PET-MAD-S 1.6+D3(BJ) (machine-learned potential) run on BiSb3Te6 (Pm, monoclinic), two-dimensional structure, layer count 2 finished: cleavage energy = 0.36 J/m2
PBE+D3(BJ) run on hafnium ditelluride (P-3m1, trigonal), two-dimensional structure, layer count 3 finished: cleavage energy = 0.54 J/m2
PET-OMAD-S+D3(BJ) (machine-learned potential) run on BiAsSeTe2 (R3m, rhombohedral), two-dimensional structure, 1-layer slab finished: cleavage energy = 0.76 J/m2
r2SCAN+D3(BJ) run on In2SbI (P6_3mc, hexagonal), two-dimensional structure, layer count 3 finished: cleavage energy = 0.23 J/m2